Simulation summary

fluorine adatom on the (111) surface of copper
functional: r2SCAN+rVV10//rev-vdW-DF2
remark: the same calculation in rev-vdW-DF2 missed its lab check on binding energies
harmonic ΔG_ads at 200 °C, 10 Pa: -3.13 eV
harmonic ΔG_ads at 300 °C, 10 Pa: -2.92 eV
harmonic ΔG_ads at 400 °C, 10 Pa: -2.72 eV

quartz-type GeO₂, germanium-site indium, Δμi = 0 for all elements, relative to the elemental phases
functional: rev-vdW-DF2 with HSE06 band edges
remark: not converged with the cell's size; not checked against measurements
energy of defect formation with the Fermi level at the gap centre: 2.48 eV
energetically most favorable charge state, Fermi level halfway between VBM and CBM: -1 e

C atom adsorbed on Rh(111) at an O precoverage of 6.0 nm⁻², in-plane cell area 1.01 nm²
functional: rev-vdW-DF2
d_min(C–Rh), adsorbate C to surface Rh: 1.88 Å

CH₂CHCH₂* → CH₂CCH₂* + H* on Ir(211)
functional: r2SCAN+rVV10//rev-vdW-DF2
remark: not checked against measurements
energy change of the surface reaction, each species adsorbed on its own: 0.11 eV

a-Al₂O₃ (7.2 OH/nm²), reaction GeH4 → GeH3* + H*, A = 1.11 nm² per cell
functional: HSE06-D3(BJ)//r2SCAN+rVV10
remark: r2SCAN+rVV10 missed its lab check on barriers; includes a surface proton's move; one patch of a glass that a learned potential made; the slab has a lower form
reaction barrier from the adsorbed state: 1.45 eV

4H-SiC, silicon-site gallium, 4H polytype, charge 0, spin 1/2, on the hexagonal site of Si, about C1 symmetry, nucleus: C with 4 Si at 1.89 to 1.90 Å, 6.05 Å from the atom with the most spin
functional: r2SCAN on HSE06 geometries
Voronoi spin population of the atom: 0.054 electrons

bilayer of α-In2Se3-type Ga2S3 (fourfold side down) in AbBcA CaAbC stacking, registry given bottom first, anions in caps
functional: r2SCAN+rVV10
remark: not checked against measurements
valence-band maximum (VBM) aligned to the vacuum above the slab (at a fraction 0.31 of the Γ→M line): -7.161 eV
layer 1 character of the valence-band maximum (bottom layer = 1): 0.00 %
layer 2 character of the valence-band maximum (bottom layer = 1): 100 %
energy of the conduction band bottom at M with the top-side vacuum level set to zero: -6.564 eV
layer-resolved CBM weight (layer 1, numbered bottom to top): 99 %
layer-resolved CBM weight (layer 2, numbered bottom to top): 1 %

CoSi₂ (space group Fm3̄m), free-standing (111) slab, 1.53 nm thick,, 15 atomic layers thick, terminated on each side by Si 0.77 Å above the next Co plane before relaxation, current in the [12̄1] direction at 300 K
functional: RPBE on rescaled r2SCAN geometries
remark: not checked against measurements
ballistic conductance per unit width: 15.3 G₀/nm
ballistic conductance per unit cross-sectional area: 0.764 ×10¹⁵ S/m²
ballistic conductance per unit area normalised by its bulk value: 0.958
(σ/τ)/(σ/τ)_bulk at equal constant τ: 0.802

disordered RuO₂ layer on Ru(0001), with 3.8 OH per nm² (a model of ruthenium's native oxide), reaction O-H* + RuO4 → O-RuO3(OH)*, A = 1.57 nm² per cell
functional: RPBE//r2SCAN+rVV10
remark: r2SCAN+rVV10 missed its lab check on barriers; its electronic state is in doubt; one patch of a glass that a learned potential made
TS energy relative to separated reactants: 0.98 eV

carbon-doped oxide (SiCOH) with one CH3 per Si (amorphous Si₂₂C₂₂O₃₃H₆₆ model), reaction Si-O + HCl → Si-Cl + H-O of one molecule with one Si-O bond, for a single site chosen for its low-energy product, bond length 1.65 Å, the Si under attack bound to 3 O and 1 C and the departing O to 2 Si at 128° to that bond
functional: PBE0-D3(BJ) on r2SCAN+rVV10 geometries
remark: not checked against measurements; the glass is a bond-switching model
pre-reaction complex (PRC) formation energy from the free gas molecule and the empty glass host: -0.19 eV

Si (space group Fd3̄m), cleavage along a (111) plane doped with Mg at Si sites, magnesium sheet concentration 1.95/nm², equivalent to 1 in every 4 primitive planar cells, neutral supercell, split at an interlayer distance of 2.36 Å
functional: DFT-r2SCAN
unrelaxed E_sep (opening δ = 0.25 Å): 0.219 J m-2
unrelaxed E_sep (opening δ = 0.45 Å): 0.562 J m-2
unrelaxed E_sep (opening δ = 0.59 Å): 0.829 J m-2
unrelaxed E_sep (opening δ = 0.65 Å): 0.945 J m-2
unrelaxed E_sep (opening δ = 0.9 Å): 1.409 J m-2
unrelaxed E_sep (opening δ = 1.4 Å): 2.153 J m-2

bare RuAl(110), surface Ru atom (bonded to H, 6 Al and 4 Ru; level with the adsorbate-free surface's top heavy atom) beside reacted SiHCl3 (split into Cl2Si (on Ru), H (on Ru) and Cl (on Al and Ru)), coverage 1.00 per nm²
functional: r2SCAN ΔSCF on r2SCAN+rVV10 geometries
remark: its lab check passed, but had no case like this; other products may be lower
Ru 3d5/2 core-level shift with respect to the substrate line: -0.06 eV
Ru 3d5/2 BE shift from the substrate line (initial-state part only): 0.07 eV
Ru 3d5/2 core-level shift from the substrate line (final-state part only): -0.13 eV

organosilicate glass (SiCOH) with two methyl groups to three Si (modelled as Si27C18O45H54), one NH3 molecule, at one cell's lowest site, centred 3.16 Å from the nearest atom of the undisturbed glass, closest contact H to O 2.34 Å
functional: PBE0-D3(BJ) on r2SCAN+rVV10 geometries
remark: not checked against measurements; the glass is a bond-switching model
binding energy of the dissolved species in the host (free gas as zero, negative if bound): -0.41 eV

formation of Rh(CH₂CHCH₂)(SiH₂Cl)Cl(CO)₂ from Rh(CH₂CHCH₂)(CO)₂ and SiH₂Cl₂ by gas-phase oxidative addition
functional: transition-state theory with Eckart tunneling on ωB97M-V//ωB97X-D3(BJ)
remark: this method missed its lab check on rates; may be far slower at low pressure
log10(k∞/cm³ molecule⁻¹ s⁻¹) at 100 °C: -25.5
log10(k∞/cm³ molecule⁻¹ s⁻¹) at 200 °C: -23.4
log10(k∞/cm³ molecule⁻¹ s⁻¹) at 300 °C: -22.0
log10(k∞/cm³ molecule⁻¹ s⁻¹) at 400 °C: -20.9

gas-phase dissociation Ir(MeCp)(C4H6) → Ir(C4H6) + MeCp, ligand: butadiene
functional: PBE0-D3(BJ)//ωB97X-D3(BJ)
remark: not checked against measurements
BDE at 0 K: 5.43 eV

InGaZnO4 (space group P2/m), Au on Ga's site, with its cations ordered, net spin 0 μB at charge 0 and 1 μB at charge -1
functional: DFT-HSE06
remark: such barriers missed their lab check, and real ones can be far lower
ΔEb for electron capture, q = 0 (classical, from potential energy curves along the configuration coordinate): 0.13 eV
Eb (Marcus), electron capture, q = 0: 0.11 eV
height of the crossing point above the initial-state minimum in the configuration coordinate diagram, hole capture at q = -1: 0.66 eV
activation barrier for capture of a hole at charge -1, Marcus model: 0.33 eV

RhSi (space group Pnma), 0.2 at.% Rh-rich
functional: PBEsol + dilute-defect thermodynamics
remark: the same calculation in r2SCAN missed its lab check on diffusion in compounds
Ea,eff(V_Si, ∥b, 300 °C), formation + migration: 1.63 eV
Ea^eff (Rh_i, b axis, 300 °C), formation + migration: 2.52 eV
Ea^eff (Si_i, b axis, 300 °C), formation + migration: 4.97 eV

gaseous CoI3, name: cobalt triiodide
functional: ωB97X-D3(BJ)
distance from central Co to ligand I: 2.405 Å
I-Co-I bond angle: 120 deg

the reaction SiH2Cl* → SiHCl* + H* on Co/Si-terminated CoSi(100)
functional: rev-vdW-DF2
remark: not checked against measurements
energy change of the surface reaction, each species adsorbed on its own: 0.26 eV

gas-phase reaction GeCl3(StBu) → GeCl3 + StBu
functional: a collision-limit estimate on ωB97M(2)//PBE0-D3(BJ)
remark: not checked against measurements
log10 of the upper-bound first-order rate constant (s⁻¹) in the high-pressure limit at 200 °C: -14.5
log10 of the upper-bound first-order rate constant (s⁻¹) in the high-pressure limit at 300 °C: -8.5
log10 of the upper-bound first-order rate constant (s⁻¹) in the high-pressure limit at 400 °C: -4.3

WSi₂ (C11b) (211) twin boundary with Cl on W sites, lowest-energy site, one solute atom per 0.85 nm²
functional: DFT-r2SCAN
shortest Cl-Si distance from the solute: 2.28 Å
shortest Cl-W distance from the solute: 2.51 Å
V_Voronoi of the Cl solute: 17.4 Å³

GaAs (space group F4̄3m), ordered substitutional alloy with C occupying 1/8 of the As sites, neutral Ga₈As₇C supercell, space group F4̄3m, uniaxial tension along [111], all other stress components relaxed
functional: DFT-PBEsol
remark: not checked against measurements; earlier instabilities weren't tested
ideal tensile strength (first maximum of the true stress): 11.7 GPa
engineering strain corresponding to the ideal tensile strength: 13.4 %
relative change in theoretical tensile strength σth vs. the pure host: -8.8 %

tetragonal (P42/nmc) HfO2 with Ba on 3.12% of the cation sites and compensating vacancies on 1.56% of the O sites, stress-free, one quasi-random Hf31BaO63 cell
functional: DFT-HSE06
remark: not checked against measurements; the tetragonal cell is distorted, and is tetragonal only on average
computed energy band gap (counting any defect levels): 6.0 eV

near-interface Ga dangling bond with three N back-bonds at SiO₂ on both polar faces of Al₀.₂₅Ga₀.₇₅N, 0.6 Å into the Al0.25Ga0.75N from interface 1, the metal face, (0001), of Al0.25Ga0.75N against SiO2, total charge 0, reaction: Ga• + H2 → Ga-H + H
functional: RPBE
remark: one path at one site in one model; the H2 is bound to the site; the released atom ends up bonded, not free; not checked against measurements
forward barrier height: 1.30 eV
reverse reaction barrier: 1.06 eV
ΔE = E_final − E_initial: 0.24 eV

conversion of adsorbed CH₃C(C)CCH₃ and adsorbed oxygen into adsorbed CH₃C(C)CCH₂ and adsorbed OH on Ru(0001)
functional: RPBE//rev-vdW-DF2
remark: not checked against measurements
energy change of the surface reaction, each species adsorbed on its own: 0.45 eV

cubic diamond (C), chlorine at a substitutional site, charge +1, spin 1, about C2v symmetry, nucleus: C with 4 C at 1.48 to 1.56 Å, 1.48 Å from the atom with the most spin, mean of 2 alike
functional: DFT-HSE06
¹³C isotropic hyperfine parameter a_iso: -6.86 MHz
dipolar part of the ¹³C hyperfine interaction, (A∥ − A_iso)/2: -0.47 MHz
Voronoi spin population of the atom: -0.004 electrons
site-projected net spin of s character (PAW sphere): -0.003 electrons
spin-up minus spin-down p occupation in the atom's PAW sphere: -0.017 electrons

gaseous LuF2⁺, singlet, cation of: lutetium difluoride
functional: ωB97X-D3(BJ)
harmonic wavenumber of normal mode 1 of 3 in order of increasing frequency: 152 cm-1
harmonic wavenumber of normal mode 2 of 3 in order of increasing frequency: 665 cm-1
harmonic wavenumber of normal mode 3 of 3 in order of increasing frequency: 688 cm-1

AlSc (space group Pm3̄m), scandium-on-aluminum-site plus aluminum monovacancy pair
functional: DFT-PBEsol
remark: not checked against measurements
E_bind (isolated defects minus complex) for Al vacancy and Sc on Al's site: -0.02 eV

NbLiO₃ (space group R3c), LiNbO₃ prototype, [21̄1̄3] tensile loading, all other stresses zero
functional: DFT-r2SCAN
energy relative to the unstrained structure at 1% tensile strain: 0.6 meV/atom
energy relative to the unstrained structure at 2.5% tensile strain: 3.5 meV/atom
energy relative to the unstrained structure at 5% tensile strain: 13.2 meV/atom
energy relative to the unstrained structure at 7.5% tensile strain: 27.3 meV/atom
energy relative to the unstrained structure at 8.8% tensile strain: 35.2 meV/atom
energy relative to the unstrained structure at 10% tensile strain: 43.3 meV/atom

gas-phase dissociative ionization e⁻ + AlH(SMe) → Al(SMe) + H⁺ + 2 e⁻
functional: r2SCAN-D4//ωB97X-D3(BJ)
remark: not checked against measurements
thermochemical threshold at 0 K: 15.65 eV

gas-phase dissociative ionization e⁻ + BMe(AsH3) → BMe + AsH3⁺ + 2 e⁻
functional: ωB97M-V//ωB97X-D3(BJ)
remark: not checked against measurements; a ground state's spin is unsure
thermochemical threshold at 0 K: 9.73 eV

an isolated pair of neutral F and Zr atoms, lowest electronic state found, head-on collision, by centre-of-mass energy
functional: scalar-relativistic r2SCAN
remark: not checked against measurements; r2SCAN's free Zr atom has a configuration that isn't the lowest in CCSD(T)
internuclear separation at closest approach for E = 1 eV: 1.386 Å
internuclear separation at closest approach for E = 3 eV: 1.345 Å
internuclear separation at closest approach for E = 10 eV: 1.241 Å
internuclear separation at closest approach for E = 30 eV: 1.076 Å
internuclear separation at closest approach for E = 100 eV: 0.855 Å